First-principles data

| compound | symmetry | case | functional | remark | result |
|---|---|---|---|---|---|
| ordered GaSe₀.₇₅S₀.₂₅ | #26 | - | PET-OMat-S+D3(BJ) (machine-learned potential) | - | compression modulus 30 GPa |
| ilmenite-type ZnGeO3 | R-3 | Nb substituting for Zn, 1 in 8 | PBEsol | - | energy of substitution 1.2 eV |
| Mo₄Ta₃ (0001) surface | #166 | 6.5 Å film | HISS | - | calculated electronic band gap 0.0 eV |
| Co₄NbSc | #216 | neutral O at an interstitial site (Oᵢ), 24-atom cell | HSE06 | - | DOS within ~0.4 eV of EF 0.712 states/eV per atom |
| Co₂CuSrF₈ | #65 | - | r²SCAN+rVV10 | - | highest spin magnetic moment among all atomic sites 2.732 μB |
| Ga₂HgPo₄ | #121 | Zn replacing Ga (Zn_Ga), 1 in 10 | r²SCAN+D3(BJ)+SOC | doubtful: it includes the strain energy of another functional's geometry | energy of substitution -0.1 eV |
| Ir₃HfY₂ | #123 | Pt replacing Ir (Pt_Ir) (12-fold site), 1 in 27 | PBEsol | doubtful | DOS within ~0.4 eV of EF 0.472 states/eV per atom |
| MnFe2Co3 | Cmmm | - | PBEsol | - | lowest zone-centre optic mode frequency (negative when imaginary) 66.59 1/cm |